{"compound": "La2ZrS5", "space_group": "Pnma", "system": "temperature: 300", "method": "HSE", "largest principal value of the lattice thermal conductivity tensor at 300 K (HSE06, phonon BTE) [W/(m K)]": 2.70, "κL,avg (300 K, isotopically pure, BTE, HSE06) [W/(m K)]": 2.21, "four-phonon scattering rate normalized to the total rate for heat-carrying phonons at 300 K (BTE at the HSE06 level) [%]": 9.2, "phonon MFP at 50% of cumulative κL at 300 K from the HSE06 Boltzmann transport equation [nm]": 29.8, "a-axis lattice thermal conductivity at 300 K (BTE, HSE06) [W/(m K)]": 1.68, "κph,b (300 K, HSE06 BTE) [W/(m K)]": 2.70}
{"compound": "S3Sr2Zn", "space_group": "Pnma, no. 62", "method": "HSE", "largest principal value of the lattice thermal conductivity tensor at 300 K (HSE06, phonon BTE) [W/(m K)]": 2.62}
{"compound": "ordered InAs0.5P0.5", "space_group": "P-4m2, no. 115", "method": "HSE", "largest principal value of the lattice thermal conductivity tensor at 300 K (HSE06, phonon BTE) [W/(m K)]": 49.05}
{"compound": "HgLiO4V", "space_group": "Cmcm, no. 63", "system": "temperature: 300, grain: 50", "method": "HSE", "largest principal value of the lattice thermal conductivity tensor at 300 K (HSE06, phonon BTE) [W/(m K)]": 2.95, "κL,avg (300 K, isotopically pure, BTE, HSE06) [W/(m K)]": 2.36, "four-phonon scattering rate normalized to the total rate for heat-carrying phonons at 300 K (BTE at the HSE06 level) [%]": 24.3, "phonon MFP at 50% of cumulative κL at 300 K from the HSE06 Boltzmann transport equation [nm]": 12.5, "a-axis lattice thermal conductivity at 300 K (BTE, HSE06) [W/(m K)]": 1.29, "κph,b (300 K, HSE06 BTE) [W/(m K)]": 2.81}
{"compound": "BeCa2N2", "space_group": "C2/m, no. 12", "system": "temperature: 300", "method": "HSE", "largest principal value of the lattice thermal conductivity tensor at 300 K (HSE06, phonon BTE) [W/(m K)]": 8.39, "κL,avg (300 K, isotopically pure, BTE, HSE06) [W/(m K)]": 7.51, "four-phonon scattering rate normalized to the total rate for heat-carrying phonons at 300 K (BTE at the HSE06 level) [%]": 7.1, "phonon MFP at 50% of cumulative κL at 300 K from the HSE06 Boltzmann transport equation [nm]": 27.0, "a-axis lattice thermal conductivity at 300 K (BTE, HSE06) [W/(m K)]": 6.63, "κph,b (300 K, HSE06 BTE) [W/(m K)]": 8.37}
{"compound": "Ag2ZnSnTe4", "space_group": "I-4", "method": "HSE", "largest principal value of the lattice thermal conductivity tensor at 300 K (HSE06, phonon BTE) [W/(m K)]": 1.88, "HSE06 gain in phonon thermal conductivity at 300 K on removing isotope scattering [%]": 0.4}
{"compound": "Cu2O2Sr", "space_group": "I41/amd, no. 141", "system": "temperature: 300", "method": "HSE", "largest principal value of the lattice thermal conductivity tensor at 300 K (HSE06, phonon BTE) [W/(m K)]": 2.45, "κL,avg (300 K, isotopically pure, BTE, HSE06) [W/(m K)]": 2.31, "four-phonon scattering rate normalized to the total rate for heat-carrying phonons at 300 K (BTE at the HSE06 level) [%]": 20.0, "phonon MFP at 50% of cumulative κL at 300 K from the HSE06 Boltzmann transport equation [nm]": 11.5, "a-axis lattice thermal conductivity at 300 K (BTE, HSE06) [W/(m K)]": 2.22, "κph,b (300 K, HSE06 BTE) [W/(m K)]": 2.22}
{"compound": "O5Y2Zr", "space_group": "Pnma, no. 62", "method": "HSE", "largest principal value of the lattice thermal conductivity tensor at 300 K (HSE06, phonon BTE) [W/(m K)]": 7.22}
{"compound": "AlInS4Zn", "space_group": "I-4, no. 82", "system": "temperature: 300", "method": "HSE", "largest principal value of the lattice thermal conductivity tensor at 300 K (HSE06, phonon BTE) [W/(m K)]": 12.03, "κL,avg (300 K, isotopically pure, BTE, HSE06) [W/(m K)]": 11.09, "four-phonon scattering rate normalized to the total rate for heat-carrying phonons at 300 K (BTE at the HSE06 level) [%]": 9.0, "phonon MFP at 50% of cumulative κL at 300 K from the HSE06 Boltzmann transport equation [nm]": 175.5, "a-axis lattice thermal conductivity at 300 K (BTE, HSE06) [W/(m K)]": 10.42, "κph,b (300 K, HSE06 BTE) [W/(m K)]": 10.42}
{"compound": "MgB2O4", "space_group": "Pbcn", "system": "temperature: 300", "method": "HSE", "largest principal value of the lattice thermal conductivity tensor at 300 K (HSE06, phonon BTE) [W/(m K)]": 12.22, "κL,avg (300 K, isotopically pure, BTE, HSE06) [W/(m K)]": 7.05, "four-phonon scattering rate normalized to the total rate for heat-carrying phonons at 300 K (BTE at the HSE06 level) [%]": 12.0, "phonon MFP at 50% of cumulative κL at 300 K from the HSE06 Boltzmann transport equation [nm]": 6.5, "a-axis lattice thermal conductivity at 300 K (BTE, HSE06) [W/(m K)]": 3.74, "κph,b (300 K, HSE06 BTE) [W/(m K)]": 12.22}
{"compound": "AsCuIn2Te2", "space_group": "I-4m2, no. 119", "system": "temperature: 300", "method": "HSE", "largest principal value of the lattice thermal conductivity tensor at 300 K (HSE06, phonon BTE) [W/(m K)]": 9.15, "κL,avg (300 K, isotopically pure, BTE, HSE06) [W/(m K)]": 8.16, "four-phonon scattering rate normalized to the total rate for heat-carrying phonons at 300 K (BTE at the HSE06 level) [%]": 16.0, "phonon MFP at 50% of cumulative κL at 300 K from the HSE06 Boltzmann transport equation [nm]": 101.6, "a-axis lattice thermal conductivity at 300 K (BTE, HSE06) [W/(m K)]": 9.15, "κph,b (300 K, HSE06 BTE) [W/(m K)]": 9.15}
{"compound": "beta-aluminium titanate", "system": "temperature: 300", "measured": "thermal conductivity = 2 W/(m K) (orthorhombic, ceramic, 293 K)", "method": "HSE", "largest principal value of the lattice thermal conductivity tensor at 300 K (HSE06, phonon BTE) [W/(m K)]": 12.59, "κL,avg (300 K, isotopically pure, BTE, HSE06) [W/(m K)]": 11.46, "four-phonon scattering rate normalized to the total rate for heat-carrying phonons at 300 K (BTE at the HSE06 level) [%]": 10.0, "phonon MFP at 50% of cumulative κL at 300 K from the HSE06 Boltzmann transport equation [nm]": 99.4, "κph,b (300 K, HSE06 BTE) [W/(m K)]": 12.59, "lattice thermal cond. κ_latt ∥ c (T = 300 K, HSE06, Boltzmann eq.) [W/(m K)]": 11.34}
{"compound": "chalcopyrite cadmium silicon diarsenide", "method": "HSE", "largest principal value of the lattice thermal conductivity tensor at 300 K (HSE06, phonon BTE) [W/(m K)]": 8.77}
{"compound": "SSeSi", "space_group": "P21/c, no. 14", "system": "temperature: 300", "method": "HSE06+D3", "largest principal value of the lattice thermal conductivity tensor at 300 K (HSE06, phonon BTE) [W/(m K)]": 6.30, "κL,avg (300 K, isotopically pure, BTE, HSE06) [W/(m K)]": 3.60, "four-phonon scattering rate normalized to the total rate for heat-carrying phonons at 300 K (BTE at the HSE06 level) [%]": 13.0, "phonon MFP at 50% of cumulative κL at 300 K from the HSE06 Boltzmann transport equation [nm]": 22.1, "a-axis lattice thermal conductivity at 300 K (BTE, HSE06) [W/(m K)]": 1.43, "κph,b (300 K, HSE06 BTE) [W/(m K)]": 3.17}
{"compound": "AlBCaO4", "space_group": "Ccc2, no. 37", "method": "HSE", "largest principal value of the lattice thermal conductivity tensor at 300 K (HSE06, phonon BTE) [W/(m K)]": 4.56}
{"compound": "ZnSeO3", "space_group": "Pnma", "system": "temperature: 300", "method": "HSE", "largest principal value of the lattice thermal conductivity tensor at 300 K (HSE06, phonon BTE) [W/(m K)]": 1.55, "κL,avg (300 K, isotopically pure, BTE, HSE06) [W/(m K)]": 1.39, "four-phonon scattering rate normalized to the total rate for heat-carrying phonons at 300 K (BTE at the HSE06 level) [%]": 18.6, "phonon MFP at 50% of cumulative κL at 300 K from the HSE06 Boltzmann transport equation [nm]": 2.2, "a-axis lattice thermal conductivity at 300 K (BTE, HSE06) [W/(m K)]": 1.41, "κph,b (300 K, HSE06 BTE) [W/(m K)]": 1.55}